At the HSE06 level, the Zn2Si2AsP3 (11-1) surface [C2, no. 5] (terminated by ZnP over SiP, from the bulk band edges) shows an ionization energy of 5.7 eV.
According to HSE06, the calcite-type vanadium(III) borate (10-14) surface (terminated by O over VBO, from the bulk band edges) has an ionization energy of 6.8 eV.
According to r²SCAN, the (001) surface of Ba4Ti3O10 [I4/mmm] (ending in BaO over TiO2, from the bulk band edges) has an ionization energy of 3.1 eV.
According to r²SCAN, the (001) surface of CaAlSiN3 [P21] (ending in 2 N over AlSi, from the bulk band edges) has an ionization energy of 7.1 eV.
At the HSE06 level, the elpasolite Rb2KBiF6 (110) surface (terminated by 2 F over Rb2KBiF2, from the bulk band edges) shows an ionization energy of 6.6 eV.
According to r²SCAN, the (120) surface of wadsleyite (dimagnesium silicate) (terminated by 2 O (out of Mg4O8) over Si, Mg4O6 (out of Mg4O8) and Si, from the bulk band edges) has an ionization energy of 7.1 eV.
At the r²SCAN+rVV10 level, the Cs3SbS4·H2O (100) surface [P21/c, no. 14] (terminated by S over Cs, from the bulk band edges) shows an ionization energy of 5.3 eV.
At the r²SCAN level, the beta-magnesium molybdate (110) surface (terminated by O over O and Mg, from the bulk band edges) shows an ionization energy of 7.3 eV.
At the r²SCAN level, the (201) surface of olivine-type Mg2SiS4 [Pnma] (ending in S over half a plane of Mg, MgS and S, from the bulk band edges) shows an ionization energy of 6.5 eV.
At the HSE06 level, the (001) surface of Cu2SO4 [Fddd] (ending in CuO2 over S, from the bulk band edges) shows an ionization energy of 6.0 eV.
According to r²SCAN, the AgMg2GaS4 (101) surface [I-42m, no. 121] (terminated by a half layer of Ag over S, from the bulk band edges) has an ionization energy of 6.1 eV.
At the r²SCAN level, the SrIr2O6 (0001) surface [P-31m, no. 162] (terminated by a half layer of Sr over 3 O, from the bulk band edges) shows an ionization energy of 3.1 eV.
According to r²SCAN, the (110) surface of CaWO4 (calcium tungsten oxide) [I41/amd, no. 141] (terminated by 2 O over CaW, from the bulk band edges) has an ionization energy of 8.2 eV.
At the HSE06 level, the (331) surface of antifluorite Rb2S [Fm-3m] (ending in Rb over S, from the bulk band edges) shows an ionization energy of 3.9 eV.
At the HSE06 level, the (011) surface of BaMn2O3 [Immm] (ending in half a plane of Ba over O, from the bulk band edges) shows an ionization energy of 2.8 eV.
At the HSE06 level, the (010) surface of CuInTeS [Cc] (ending in Cu over S, from the bulk band edges) shows an ionization energy of 5.6 eV.